Simulation summary

H loss from AlH(CH3)2* to give Al(CH3)2* and H* on the Al-terminated (110) facet of Al3Ta already carrying 7.2 Br adatoms per nm², 1.4 nm² cell by harmonic transition-state theory on r2SCAN+rVV10//rev-vdW-DF2 (remark: the same calculation in rev-vdW-DF2 missed its lab check on clean surfaces' barriers; the surface itself rearranges; the layer rearranges into a lower form than its reference; the layer has a lower arrangement that the search missed; the barrier may be too high, as the path starts above the reactants' lowest state; the saddle has no imaginary mode on a rigid slab; counts from the reactant's rearranged layer; the top may be too high, as its layer is in a higher form than the reactant's; may include a further rebuilding of the surface) → log10 of the forward rate constant in s⁻¹ at 200 °C 2.0, log10 of the forward rate constant in s⁻¹ at 300 °C 3.7, log10 of the forward rate constant in s⁻¹ at 400 °C 4.9
amorphous indium zinc oxide with an atomic In:Zn ratio of 1:1, 11 O atoms (those within 4 Å of the defect) at interstitial H (charge -1; as H on metal; nearest metals In at 1.8 Å, In at 2.7 Å, Zn at 2.9 Å, In at 2.9 Å and Zn at 3.5 Å) by r2SCAN (remark: not checked against measurements; a learned potential made the glass; the structure isn't a minimum in HSE06; usually not the lowest form at this charge; without the cell's charged background, about 0.2 eV higher per unit of positive charge) → initial-state contribution to the mean oxygen 1s binding-energy shift from the same atoms in the absence of the defect -0.15 eV
alpha-alumina (space group R-3c), vacancy-germanium pair (V(O)–Ge(Al)), net spin 0 μB at charge -1 and 1 μB at charge -2 by r2SCAN (remark: a lower electronic state was found; the carrier changes its orbital on the way; one vibration describes it poorly; such barriers missed their lab check, and real ones can be far lower) → Eb,n (classical, CC diagram, q = -1 before capture) 0.10 eV, ΔEb for e⁻ capture (Marcus), initial charge state -1 0.03 eV
β-Si3N4(0001) with 6.0 NH2 and 6.0 NH per nm², etch step (*N)2(*NH)SiF + HF(g) → (*N)2SiF2···*NH2 (HF adding across the Si-N back bond (to *NH); biaxially strained by +4%), 1.62 nm² cell by r2SCAN+rVV10 → ZPE correction to the activation energy from the adsorbed state 0.05 eV
the aqueous cleavage of the Al-P bond of Al(OH)2(H2O)-PH2 (a cluster model of AlP) by HF, 3 further explicit waters, etchant at 1 mol/L, a path on which the metal first binds the new group by ωB97M-V/C-PCM//B3LYP-D4 (remark: this method missed its lab check; the change with temperature is unreliable; the metal has fewer neighbors than in many solids, so may react far more easily than its film; the metal may hold too few waters; ωB97M-V's barriers on metals are below measured ones) → log10 of the pseudo-first-order Eyring rate constant per bond in s⁻¹ at 80 °C and 1 mol/L etchant 6.6
reaction CoCp(CO)2(g) + 1/2 CH3CH2OH(g) → Co(s) + CpH(g) + 1/2 CH3CHO(g) + 2 CO(g) by rev-vdW-DF2 (remark: this method missed its lab check, putting depositions too far uphill) → reaction energy from total electronic energies 2.19 eV, reaction Gibbs energy at 200 °C with all gaseous species at partial pressures of 1 bar 0.58 eV, reaction Gibbs energy at 300 °C with all gaseous species at partial pressures of 1 bar 0.28 eV, reaction Gibbs energy at 400 °C with all gaseous species at partial pressures of 1 bar -0.01 eV
reaction Hf(N(CH3)2)3(Cp)* → Hf(CH3NCH2)(N(CH3)2)2(Cp)* + H* on Hf/N-terminated HfN(100) by harmonic transition-state theory on optB88-vdW//rev-vdW-DF2 (remark: the same calculation in rev-vdW-DF2 missed its lab check on barriers) → log10 of the forward rate constant in s⁻¹ at 200 °C 2.8, log10 of the forward rate constant in s⁻¹ at 300 °C 4.6, log10 of the forward rate constant in s⁻¹ at 400 °C 5.8, log10 of the reverse rate constant in s⁻¹ at 300 °C, per site at unit coverages -6.3, log10 of the reactive uptake coefficient per gas-surface collision at T = 300 °C 0.0
hexagonal IrAl3 (space group P63/mmc), Na3As-type structure, in shear on (01-10) along [2-1-10], other stresses relaxed by r2SCAN → lowest phonon frequency at 21% shear strain (small-supercell wavevectors, translational modes excluded, negative if imaginary) 1.38 THz
rhenium adatom on copper (110) by transition-state theory on RPBE with r2SCAN+rVV10's prefactor (remark: the same calculation in r2SCAN+rVV10 missed its lab check on barriers; the adatom is metastable, as it's lower once it enters or rearranges the surface; functionals disagree on its spin) → rate constant k_hop(25 °C) per path, second easiest direction 1.7e-13 s⁻¹, rate constant k_hop(100 °C) per path, second easiest direction 2.1e-08 s⁻¹, rate constant k_hop(250 °C) per path, second easiest direction 0.013 s⁻¹, rate constant k_hop(400 °C) per path, second easiest direction 21 s⁻¹
CH3CCHCCH2(ads) on RuAl(100) with Al termination and a precoverage of 7.4 Al/nm², 1.07 nm² cell by rev-vdW-DF2 → shortest adsorbate-to-substrate C–Al bond distance 1.99 Å, r_max(C–C), adsorbate-internal bonds 1.55 Å
F at the Σ3 (111)[1-10] symmetric tilt grain boundary in fcc Al, one solute atom per 0.83 nm² by PBEsol (remark: the same calculation in r2SCAN missed its lab check) → segregation energy from its most stable form, off the lattice sites beside an empty Al site, in bulk Al (negative if bound) (most stable site) -0.04 eV
bimolecular gas-phase O-transfer step from PtCl2(CO)2 + N2O to PtOCl2(CO)2 + N2 by CCSD(T)//ωB97X-D3(BJ) (remark: the same calculation in ωB97M-V missed its lab check on transition metals' reaction enthalpies; a species has a lower, rearranged form; strong spin-orbit coupling is left out) → ΔH_rxn at 298 K 153.1 kJ mol⁻¹
diamond cubic Si (space group Fd-3m), Sn on Si's site next to Zn on Si's site, in its lowest form at each charge by DD-r2SCAN → charge-state -2 relaxation volume, Fermi level pinned to the valence band edge 12.6 Å^3, defect relaxation volume in charge state -2 at EF = E_CBM 18.0 Å^3, change in formation energy per unit tensile biaxial strain in the (001) plane for charge state -2 with the Fermi level at the valence band maximum -98 meV/%, minimum ∂E_form/∂ε over orientations, uniaxial tension along [110] with lateral relaxation, charge state -2, Fermi level at Ev -49 meV/%, max ∂E_form/∂ε for [110] uniaxial stress, tension positive, maximum taken over orientations, charge state q = -2, εF = VBM -43 meV/%
W substitution for Si at the (114)[1-10] symmetric tilt GB in C11b-type MoSi2, substituting for Si 2.6 Å from the boundary plane, one solute atom per 0.81 nm² by r2SCAN (remark: not checked against measurements) → segregation energy relative to a substitutional site in bulk MoSi2 (negative = favorable segregation) -0.89 eV
orthorhombic titanium monosilicide(0 1 0) slab (space group Pnma), FeB-type structure, axes b < c < a, 18.2 Å slab, relaxed in the 1×1 cell, cut between atomic planes 1.82 Å apart, with Ti and Si outermost on both sides, for the Ti atom 1.86 Å below the outermost atom by r2SCAN → out-of-plane displacement Δz from the bulk site (positive outward) 0.05 Å, lateral displacement relative to the bulk-terminated position 0.03 Å, QTAIM atomic charge 1.22 e, shortest Ti-Si interatomic distance 2.558 Å
polar orthorhombic hafnium oxide (space group Pca21), tantalum-carbon pair (Ta(Hf)–C(O)), charge 0, spin 1/2, on the O site with 3 Hf at a mean 2.10 Å, about C1 symmetry, nucleus: O with 3 Hf at 2.14 to 2.24 Å and 1 Ta at 2.21 Å, 2.74 Å from the atom with the most spin by HSE06 (remark: this charge is never the stable one; the electron may be partly the host's own) → p-projected spin magnetization within the atom's PAW sphere 0.027 electrons
4H-silicon carbide (space group P63mc), defect pair of vanadium substituting for silicon and chlorine substituting for carbon, 4H polytype, charge 0, spin 1, on the quasi-cubic site of C and the quasi-cubic site of Si, about Cs symmetry, nucleus: Si with 4 C at 1.84 to 1.93 Å, 2.7 Å from the atom with the most spin, mean of 2 alike by r2SCAN on HSE06 geometries → spin density integrated over the atom's Voronoi cell 0.018 electrons
vitreous ZrSiO4, reaction Zr-O + NH3 → Zr-NH2 + H-O of one molecule with one Zr-O bond, at one 1.98 Å bond picked for a low transition state, with the attacked Zr bonded to 6 O, and the leaving O to 2 Zr at an angle of 103° to the bond by r2SCAN+rVV10 (remark: a learned potential made the glass; other bonds change too) → zero-point contribution to the precursor-state energy (referenced to the gas-phase molecule and pristine glass) 0.12 eV
hexagonal hafnium diboride (space group P6/mmm), AlB2-type structure, in tension along [10-10], other stresses relaxed by PBEsol (remark: the same calculation in r2SCAN missed its lab check) → theoretical tensile strength, taken at the first true-stress peak 38.0 GPa
near-interface V_O in a Hf0.5Zr0.5O2/SiO2/Si(001) heterostructure, 4.6 Å into the amorphous Hf0.5Zr0.5O2 from interface 2, the first interface of SiO2 with Hf0.5Zr0.5O2, at a site bonded to 2 Hf + 1 Zr by HISS (remark: one site in one model; one charge is only metastable; the glass itself may hold the carrier; a nearby site is lower; a lower state of another sort isn't counted; not converged with the cell's size; a lower structure may be missing; the same calculation in HSE06 missed its lab check) → +2/0 trap level above the silicon valence band edge 1.50 eV
zinc-blende GaP (space group F-43m), S on P's site next to Zn on Ga's site, charge 0, atom: Zn with 3 P at 2.33 Å and 1 S at 2.49 Å, part of the defect by r2SCAN ΔSCF (remark: such values missed their lab check, which had only other elements; one k-point can split like atoms by about 0.3 eV) → ΔEB(Zn 2p) relative to Zn_Ga (q = -1) 0.60 eV, initial-state contribution to the Zn 2p core-level shift relative to substitutional Zn on the Ga site in charge state -1 0.43 eV, final-state contribution to the Zn 2p core-level shift relative to Zn on the Ga site in charge state -1 0.17 eV
clean GaAs(110), reaction Al(CH3)3(g) → Al(CH3)2* + CH3* (dissociative adsorption; Al(CH3)2 goes to the Ga atom and CH3 to the As atom) at two top atoms that face each other across a trough (bare Ga and bare As), 1.35 nm² cell by r2SCAN+rVV10 → zero-point energy correction to the activation energy from the adsorbed state -0.03 eV, change in the transition-state energy on including ZPE, versus separated reactants 0.01 eV, ΔE_ZPE of adsorption, prior to reaction 0.04 eV, zero-point energy correction to the reaction energy from the separated reactants to the product 0.05 eV
interstitial H in non-crystalline In-La oxide of metal ratio In:La = 5:1 by HISS (remark: a learned potential made the glass; not checked against measurements) → SD over sites of the (+1/-1) CTL (hydridic H only at q = -1) 0.31 eV
(10-14) FeCl2, reaction Fe(hfac)2* → Fe vacancy + Fe(hfac)2(g) at a top Fe atom (originally bonded to 5 Cl), 1.50 nm² cell by RPBE//r2SCAN+rVV10 (remark: not checked against measurements; includes a rearrangement of the surface; its electronic state is in doubt; the vacancy's form may be peculiar to r2SCAN+rVV10) → etch product desorption energy -2.30 eV